{"compound": "subsurface interstitial H under the Si/Ti-terminated C54-TiSi2(131) surface", "system": "axes a < b < c, the most weakly bound atom of an adsorbed layer of 9.5 H atoms/nm² (7 per cell), with the others left on the surface, most stable site 2.15 to 4.3 Å deep", "method": "r2SCAN+rVV10 on rescaled rev-vdW-DF2 geometries", "remark": "the same calculation in rev-vdW-DF2 missed its lab check on pure metals", "energy relative to H on the surface [eV]": 0.76}